First-principles data

PtSi2 (Fm-3m), (111) surface by DFT-r2SCAN => workfunction 4.46 eV